First-principles data

With r2SCAN meta-GGA, we obtain for rhenium at the aluminum position in wurtzite AlN (P63mc) (overall spin moment 1 μB when the defect charge is +3, 2 μB when it is +2) (remark: such values missed their lab check) a PL FWHM (0 K, electron capture, initial charge +3) of 0.55 eV. With r2SCAN+rVV10, we obtain for a single Al adatom at a type-A step edge (square microfacet) of Zn(0001) (remark: the adatom is metastable, as it's lower once it enters or rearranges the surface) an energy at the lower step edge relative to the terrace of -0.919 eV. With HISS + transition-state theory with r2SCAN prefactors, we obtain for a-In-Sn-Zn-O (In:Sn:Zn = 1:1:1) containing an H_i defect (mean across sites) (remark: a learned potential made the glass; not checked against measurements; leaves out hops that are too fast for the theory, which lowers the mean) an order of magnitude (log10) of the per-second rate at which the proton moves to another O by its lowest-barrier hop at 100 °C, charge state +1 of 3.3, an order of magnitude (log10) of the per-second rate at which the proton moves to another O by its lowest-barrier hop at 250 °C, charge state +1 of 6.1 and an order of magnitude (log10) of the per-second rate at which the proton moves to another O by its lowest-barrier hop at 400 °C, charge state +1 of 7.7. Calculations on a surface Ta atom (bonded to 5 N, and to Cl of the adsorbate; 0.5 Å below the adsorbate-free surface's top heavy atom; one of 2 alike) beside reacted SOCl2 (split into OS (on Ta) and 2 × Cl (on Ta)) on distorted form of the adsorbate-free c-TaN(100) surface (surface concentration Γ = 0.65 nm⁻²) with RPBE ΔSCF on r2SCAN+rVV10 geometries (remark: its lab check passed, but had no case like this; the thin slab distorts; the surface is metastable, as it has a lower form; the slab is probably too thin, so it may be 0.4 eV off; its calibration, in a metal, may not carry over; other products may be lower) yield a Ta 4f7/2 BE (vs. E_F, one-point calibration to experiment) of 23.95 eV. With RPBE//rev-vdW-DF2, we obtain for H abstraction from (CH3)2NNH2* forming CH3N(CH2)NH2* and H* on Rh(111) functionalized with 1.9 acac per nm² (1.57 nm² cell, acac: acetylacetonate) (remark: the barrier may be too high, as the path starts above the reactants' lowest state; any barrier to entering the layer is left out) a saddle-point energy with respect to the gaseous reactant of 0.85 eV. Calculations on the reaction Zr(OiPr)3* + F* → ZrF(OiPr)3(g) at the added Zr atom (originally bonded to 6 F) on β-ZrF4(100) with one added ZrF4 unit (1.54 nm² cell) with HSE06-D3(BJ)//r2SCAN+rVV10 (remark: not checked against measurements) yield an etch product desorption energy of 2.42 eV. Calculations on a near-interface H_i at the In0.5Ga0.5As(110)/Al2O3 interface (0.2 Å into the amorphous Al2O3 from interface 2, the lower (110) face of In0.5Ga0.5As against Al2O3, bonded to 1 As at charge +1, bonded to 1 Al + 1 Ga at charge -1) with HSE06 hybrid DFT (remark: one site in one model; the H stays a proton, with its electrons on the stack's own atoms; this method missed its lab check) yield an isotropic Ga-69 hyperfine coupling constant of the atom with the largest spin density, charge state 0 of 1471.7 MHz. With HSE06 on r2SCAN geometries, we obtain for an O atom (bonded to 2 In and 2 Zn; 3.35 Å from the defect) at an O vacancy holding one H (charge -1; as H on metal; the missing O was bonded to 2 In and 1 Ga; nearest metals Ga at 2.0 Å, In at 2.4 Å, In at 2.4 Å, Zn at 3.1 Å and Ga at 3.1 Å) in amorphous In-Ga-Zn oxide (In:Ga:Zn = 2:1:3) (remark: such values missed their lab check; a learned potential made the glass; it may ionize in a larger cell; metals trap two of the electrons, and in HSE06 such forms are almost never as stable as charge +1; includes a lasting rearrangement of the glass) a C_Q (e²qQ/h) of ¹⁷O of 3.32 MHz. Calculations on N on O's site next to Sn on Hf's site in monoclinic HfO2 (P21/c) (charge +2, spin 1/2, on the O site with 3 Hf at a mean 2.08 Å, about C1 symmetry, nucleus: N with 1 O at 1.39 Å and 2 Hf at 2.14 to 2.24 Å, part of the defect and with the most spin) with DD-PBE0 on HSE06 geometries yield a ¹⁴N isotropic hyperfine coupling constant of 31.8 MHz, a ¹⁴N dipolar HFCC A_dip (A∥ = A_iso + 2A_dip) of 40.2 MHz, a ¹⁴N nuclear quadrupole coupling constant of -7.13 MHz and a spin-up minus spin-down electron count in the atom's Voronoi cell of 0.778 electrons. Calculations on a Si atom (bonded to 4 O) of intact adsorbed Si(OEt)4 on dried amorphous SiO2, with strained, exposed Si and 1.4 free OH per nm² (coverage 0.69 per nm²) with r2SCAN ΔSCF on r2SCAN+rVV10 geometries (remark: its lab check passed, but had no case like this; one small patch, and a learned potential made the glass; the surface is metastable, as it has a lower form; at best metastable, as a reacted form is lower) yield a BE(Si 2p3/2) relative to E_vac of the surface prior to adsorption (single-line experimental calibration) of 109.01 eV, a Si 2p3/2 core-level shift with respect to the substrate line of 0.20 eV, a Si 2p3/2 CLS in the initial-state approximation, relative to the substrate peak of 0.21 eV and a core-hole screening contribution to the Si 2p3/2 BE shift relative to the substrate signal of -0.01 eV. Calculations on a germanium vacancy paired with fluorine at the oxygen position in alpha-quartz GeO2 (charge 0, spin 1/2, about C1 symmetry, nucleus: Ge with 4 O at 1.74 to 1.77 Å, 1.77 Å from the atom with the most spin) with r2SCAN on HSE06 geometries yield a ⁷³Ge quadrupolar coupling constant of 6.50 MHz and a spin-up minus spin-down electron count in the atom's Voronoi cell of -0.008 electrons. With HSE06 on r2SCAN geometries, we obtain for an O atom (bonded to 1 In and 2 Ga; 3.57 Å from the defect) at an O vacancy holding one H (charge -1; as H on metal; the missing O was bonded to 1 In, 1 Ga and 1 Zn; nearest metals In at 1.6 Å, Zn at 1.9 Å, Ga at 2.1 Å, Ga at 3.1 Å and Ga at 3.3 Å) in amorphous In-Ga-Zn oxide (In:Ga:Zn = 1:2:1) (remark: such values missed their lab check; a learned potential made the glass; it may ionize in a larger cell; metals trap two of the electrons, and in HSE06 such forms are almost never as stable as charge +1; includes a lasting rearrangement of the glass) a C_Q (e²qQ/h) of ¹⁷O of 5.21 MHz. With r2SCAN meta-GGA, we obtain for an O atom (bonded to 3 Ga; 2.84 Å from the defect) at an O vacancy holding one H (charge -1; as H on metal; the missing O was bonded to 2 Ga and 1 Zn; nearest metals Ga at 1.4 Å, Zn at 1.8 Å, Ga at 2.2 Å, Ga at 3.1 Å and Ga at 3.2 Å) in amorphous Ga-Zn oxide (Ga:Zn = 2:1) (remark: not checked against measurements; a learned potential made the glass; metals trap two of the electrons; without the cell's charged background, about 0.2 eV higher per unit of positive charge; with the core hole its sign may differ) an initial-state O 1s core-level binding energy shift relative to the O average in the defect-free film of 0.78 eV and a ΔE_B(O 1s, initial state) with respect to the same site in the defect-free cell of 0.06 eV. Calculations on osmium at the zinc position in wurtzite ZnO (energetically preferred configuration in each charge state) with HSE06 hybrid DFT (remark: not checked against measurements) yield a ΔE^f (q = +3, E_F = E_v, hydrostatic, ΔV/V_0 = -1.5%) of 239 meV, a ΔE^f (q = +3, E_F = E_v, hydrostatic, ΔV/V_0 = +1.5%) of -240 meV, an E_form(ε_biax = -2%) − E_form(ε_biax = 0), (001) plane, q = +3, E_F = E_V of 493 meV, an E_form(ε_biax = +2%) − E_form(ε_biax = 0), (001) plane, q = +3, E_F = E_V of -554 meV, a strain-induced shift in formation energy for the lowest-energy defect orientation, uniaxial stress along [100], -1% strain, q = +3, E_F = E_VBM of 121 meV and a strain-induced shift in formation energy for the lowest-energy defect orientation, uniaxial stress along [100], +1% strain, q = +3, E_F = E_VBM of -28 meV. With PBEsol + Landauer transport, we obtain for Ag on the Al site at the Σ3 (111)[1-10] symmetric tilt grain boundary of CsCl-type RuAl (solute coverage of 6.49 nm⁻²) (remark: the same calculation in r2SCAN missed its lab check on pure metals' clean boundaries; may not be converged) a segregation-induced change in GB specific resistance of -0.68 fΩ m², a resistance-area product of 0.813 fΩ m², a mean electron reflection probability of 53.0 % and a specific Landauer conductance (per unit area) of 0.6519 ×10¹⁵ S/m². With r2SCAN+rVV10, we obtain for lone scandium atom on a free-standing one-layer 1T-PtSe2 membrane with two Se vacancies, one in each face and as near each other as possible (at its landing site) (remark: this method missed its lab check) an atom–sheet distance, measured from the sheet's mid-plane of 1.25 angstrom.